Calculated properties

With DFT-HSE06, we obtain for In4SeS5 (Imma) a theoretical energy band gap of 1.4 eV. With r2SCAN+rVV10, we obtain for a (102) slab of AgCu2AsTe4 (I-42m) an electron work function of 5.3 eV. With DFT-HSE06, we obtain for Rb2InGe4As7 (Cm) a theoretical min. direct gap of 0.11 eV and a theoretical E_g^SOC of 0.08 eV. With DFT-PBEsol, we obtain for a dilute Bi solute in YHfN2 (R-3m) a solution enthalpy ΔH_sol of bismuth of 3.66 eV, a solution energy of Bi at the solubility limit of 3.66 eV and a volume change per Bi solute atom of 4.8 Å³. With r2SCAN+rVV10, we obtain for NaInGeSe4 (I-4) a heat of formation of -0.7 eV atom⁻¹. With DFT-r2SCAN, we obtain for HfTi6Sn4 (P63/mmc) a bulk modulus of 106 GPa. Calculations on wurtz-stannite AgCd2GaS4 with DFT-r2SCAN yield a bulk modulus of 63 GPa. With DFT-r2SCAN, we obtain for Hf3Ga2Sb (Pbcm) a crystal density of 11.54 g/cm3, a formation energy ΔE_cp relative to the most competing phases of -7 meV per atom, a cohesive energy of 5.17 eV atom⁻¹ and an electronic density of states at the Fermi level N(E_F) of 0.46 per eV per atom. Calculations on La2ZrO5 (Pnma) with DFT-r2SCAN yield a shear modulus of 62 GPa and a Young's modulus E of 163 GPa. With DFT-r2SCAN, we obtain for a (0001) slab of Y3In (P63/mmc) a surface energy σ of 1.0 J m-2. With DFT-r2SCAN, we obtain for Zr12TiSn3O32 (I-43m) a shear modulus of 50 GPa and a Young's modulus E of 140 GPa. With HSEsol, we obtain for chalcopyrite CuInSe2 (I-42d) a theoretical min. direct gap of 0.80 eV, a theoretical E_g^SOC of 0.71 eV, a crystal density of 5.83 g/cm3 and a formation energy ΔE_cp relative to the most competing phases of -71 meV per atom. Experimentally, CuInSe2 (I-42d) has a band gap of 1.02 eV (chalcopyrite, approximate), a band gap of 1.04 eV (298 K) and a density of 5.77 g/cm³ (chalcopyrite). Calculations on Mg_i in Zn4SeS3 (R3m) with the study of a defect (r2SCAN, against HSE06's band edges) yield an E_f(defect) at E_F = (E_V + E_C)/2 for the most favorable chemical potentials of 2.19 eV and an interstitial formation energy at mid-gap (elemental reference) of 0.80 eV. With DFT-r2SCAN, we obtain for the (02-3) surface of La8Sc7RhO24 (P-1) a surface energy σ of 1.3 J m-2. With DFT-r2SCAN, we obtain for Dy2Zr2N3 (C2/m) a crystal density of 8.45 g/cm3, a formation energy ΔE_cp relative to the most competing phases of 40 meV per atom and an electronic density of states at the Fermi level N(E_F) of 0.33 per eV per atom. Calculations on Pd2Sb (Cmc21) with DFT (LDA) yield a heat of formation of -0.5 eV atom⁻¹. With r2SCAN, against HSE06's band edges, we obtain for interstitial P in PtS (P42/m) a deepest defect energy level (above the VBM or below the CBM, whichever is closer) of 0.61 eV. Calculations on orthorhombic Ba2SiO4 with HSE06 (on a learned potential's structures, which DFT didn't relax again where its forces were small, with any size correction from that potential's own relaxations, and in HSE06's lattice) yield a HSE06 migration barrier of interstitial Cu along the lowest-energy path of 0.806 eV. Calculations on Sr4Ta3O10 (I4/mmm) with r2SCAN+rVV10, with faces that a learned potential relaxed and DFT didn't yield an energy of formation of a 5 nm nanocrystal based on surface slabs optimised with an ML potential instead of DFT of -3.047 eV atom⁻¹. Calculations on W2AlSi3 (P4mm) with r2SCAN+rVV10 yield a bulk modulus of 220 GPa. Calculations on TaV2 Laves phase (Fd-3m) with DFT (LDA) yield a bulk modulus of 223 GPa. Experimentally, TaV2 (Fd-3m) has a bulk modulus of 194 GPa (C15, 298 K). With DFT-r2SCAN, we obtain for LiTi4N4 (I4/m) a shear modulus of 134 GPa and a Young's modulus E of 325 GPa. Calculations on PdCd8In15Ge8As32 (I-4) with r2SCAN+rVV10 yield an atomic volume of 26 A^3/atom. Calculations on orthorhombic Bi2Se3 (Pnma) with r2SCAN+rVV10, with faces that a learned potential relaxed and DFT didn't yield an energy of formation of a 5 nm nanocrystal based on surface slabs optimised with an ML potential instead of DFT of -0.341 eV atom⁻¹. Calculations on ScZr3Sb2 (P4mm) with DFT-r2SCAN yield a shear modulus of 42 GPa and a Young's modulus E of 111 GPa. Calculations on v_Al⁰ in calcite-type AlBO3 with r2SCAN+rVV10 with the RPA's correction yield an aluminum vacancy energy E_vac with the random-phase approximation (RPA) correction of 15.24 eV. Calculations on Ti8N7 (Fm-3m) with DFT-r2SCAN yield a crystal density of 5.29 g/cm3, a formation energy ΔE_cp relative to the most competing phases of 18 meV per atom, a cohesive energy of 6.59 eV atom⁻¹ and an electronic density of states at the Fermi level N(E_F) of 0.64 per eV per atom. With r2SCAN+U, we obtain for SrSiF6 (R-3m) a bulk modulus of 71 GPa. With DFT-r2SCAN, we obtain for interstitial B in Zr3PbO (Cmcm) (remark: with one O atom pushed out of its site) a relaxation volume Ω_rel of an interstitial boron atom of 14.4 Å³. Calculations on NbMo2O6 (P42/mnm) with DFT-r2SCAN yield an elongation of the equilibrium crystal shape of 1.29, a Wulff shape flatness of 1, a surface area fraction of the dominant form on the equilibrium crystal shape of 42 %, a weighted surface energy γ̄ (Wulff shape) of 1.26 J m-2, a nanoparticle formation energy (size 5 nm) of -2.183 eV atom⁻¹ and a particle sphericity from the Wulff construction of 0.93. With DD-r2SCANH with spin-orbit coupling, we obtain for chalcopyrite CuInS2 (I-42d) a theoretical energy band gap of 1.1 eV. Experimentally, it has a band gap of 1.5 eV (tetragonal, direct). Calculations on Ta2Mn3Si (P63/mmc) with DFT-r2SCAN yield a maximum on-site magnetic moment of 2.00 μB, a μ_0M of 0.00 T, an unsigned degree of spin polarisation at E_F of 0.00 % and a min(E_non-FM) − E_FM of -19 meV per magnetic atom.